{"compound": "uncovered (0001) face of cobalt", "system": "surface Co atom (bonded to 9 Co, and to Al of the adsorbate; 0.1 Å below the adsorbate-free surface's top heavy atom; one of 2 alike) beside the adsorbed product of the step AlCl3 → AlCl2* + Cl*, adsorption density 1.19 nm⁻²", "method": "RPBE ΔSCF on r2SCAN+rVV10 geometries", "remark": "its lab check passed, but had no case like this; its calibration, in a metal, may not carry over; the product may have lower forms; about the mean of a spin-split line", "core-level Co 2p3/2 binding energy (from the Fermi level, calibrated to one measured line) [eV]": 778.22}
{"compound": "fluorinated (-111) facet of m-HfO2 (θ_F = 18.3 nm⁻²)", "system": "Co atom (bonded to 7 C) of intact adsorbed CoCp(CO)2, adsorption density 0.76 nm⁻²", "method": "PBEsol ΔSCF on r2SCAN+rVV10 geometries", "remark": "its lab check passed, but had no case like this; the surface is metastable, as it has a lower form; its calibration, in a metal, may not carry over; a bond of the surface opens; less sure for a transition metal in a compound", "core-level Co 2p3/2 binding energy (from the vacuum level of the adsorbate-free surface, calibrated to one measured line) [eV]": 786.79}
{"compound": "bare TiN(100)", "system": "Co atom (in C6H5CoO; bonded to 6 C, and to Ti of the surface) of the adsorbed product of the step CoCp(CO)2 → Co(C5H5)(CO)* + CO*, coverage 0.86 per nm²", "method": "RPBE ΔSCF on r2SCAN+rVV10 geometries", "remark": "its lab check passed, but had no case like this; its calibration, in a metal, may not carry over; the product may have lower forms; less sure for a transition metal in a compound", "core-level Co 2p3/2 binding energy (from the Fermi level, calibrated to one measured line) [eV]": 778.74}
{"compound": "bare CoSi2(111) slab whose topmost trilayer is Si–Co–Si", "system": "surface Co atom (bonded to 7 Si, and to Cl of the adsorbate; 0.5 Å below the adsorbate-free surface's top heavy atom) beside reacted GaCl3 (split into Cl2Ga (on Co and Si) and Cl (on Co and Si)), adsorption density 0.91 nm⁻²", "method": "RPBE ΔSCF on r2SCAN+rVV10 geometries", "remark": "its lab check passed, but had no case like this; its calibration, in a metal, may not carry over; other products may be lower", "core-level Co 2p3/2 binding energy (from the Fermi level, calibrated to one measured line) [eV]": 778.36}